Compound & Symmetry & Method & Minimum optical phonon frequency ω_min at the Γ point (imaginary modes negative) [1/cm] & Phonon-limited basal-plane resistivity at 300 K [μΩ·cm] & ρph(300 K) along c [μΩ·cm] & Electron-phonon coupling strength λ & Electronic mean free path ℓ at 300 K [nm] \\
\hline
calcium copper silicide (CaCuSi3) & No. 107 & PBEsol & 129.2 & 9.664 & 39.86 & 0.357 & 13.79 \\